## monoclinic Ag2Mo2O7 [P21/c], gap: HSE06, wavelength: 589, thickness: 500
r²SCAN with spin-orbit coupling, by independent particles and with the shift to HSE06's gap, at long wavelengths results
long-wave refractive index by independent particles with spin-orbit coupling: 2.35
long-wave birefringence by independent particles with spin-orbit coupling: 0.031